Computed values

1. SiO2 (silica) in C2/m: r2SCAN+rVV10 D_calc 2.69 g cm⁻³, decomposition energy (negative if stable) 28 meV per atom, cohesive energy (E_coh) 6.53 eV atom⁻¹ [experiment: SiO2 (amorphous, silica glass): cohesive energy 6.42 eV per atom (mean atomisation enthalpy); SiO2 (hexagonal): density 2650 kg/m³ (298 K)]
2. Ti2AlB2 in P-6m2, compare: mixture: RPBE bandgap computed using the RPBE functional 0.00 eV